Calculated properties

r2SCAN ΔSCF on r2SCAN+rVV10 geometries predicts that an In atom (in C2H6In; bonded to 2 C, and to 2 N of the surface) of reacted InMe3 (split into C2H6In (on N) and CH3 (on Si)) on amorphous Si3N4 with 4.3 NH2 and 4.3 NH per nm² (coverage 0.86 per nm²) (remark: its lab check passed, but had no case like this; one small patch, and a learned potential made the glass; the surface is metastable, as it has a lower form; its calibration, in a metal, may not carry over; other products may be lower) has a core-level In 3d5/2 binding energy (from the vacuum level of the adsorbate-free surface, calibrated to one measured line) of 449.05 eV. RPBE//rev-vdW-DF2 predicts that SiH4* → SiH3* + H* on Mo(110) precovered with 6.2 Br/nm² (surface cell area 1.12 nm²) has an energy of the transition state relative to the gas-phase reactant of -0.28 eV. DFT (r2SCAN) predicts that a N(O) center in GaInO4Zn [P2/m] (ordered cation arrangement, at the O site with 2 Ga and 2 Zn nearest neighbours, mean distance 1.99 Å, net magnetization 1 μB in charge state +2 and 2 μB in charge state +1, metastable structure in charge state +1) (remark: one charge is never the lowest (negative U); a lower electronic state was found; one charge would lose its carrier to a band; such barriers missed their lab check, and real ones can be far lower) has a classical capture barrier from the configuration-coordinate curves (hole capture at charge +1) of 0.35 eV. LAK on r2SCAN geometries predicts that a Zn atom (bonded to 4 O; 3.43 Å from the defect) (the lower in coupling of 2 such) at an O vacancy holding two H (charge 0; as two H on metals; the missing O was bonded to 3 In; nearest metals In at 2.0 Å, In at 2.3 Å, In at 2.8 Å, Zn at 3.5 Å and Zn at 3.6 Å) in amorphous indium zinc oxide with an atomic In:Zn ratio of 1:5 (remark: such values missed their lab check; a learned potential made the glass) has a quadrupole coupling C_Q of ⁶⁷Zn of 30.3 MHz.